Calculated properties

When a defect pair of Ga-site Fe and Ga-site Zn in hexagonal gallium mononitride (charge 0, spin 2, about C1 symmetry, nucleus: Ga with 4 N at 1.94 to 1.98 Å, 3.2 Å from the atom with the most spin) is calculated with PBEsol on HSE06 geometries (remark: the isotropic part lacks core polarization), the isotropic hyperfine parameter a(⁶⁹Ga) is 14.9 MHz and the axial hyperfine coupling constant b of ⁶⁹Ga (with A∥ = a + 2b) is 1.75 MHz.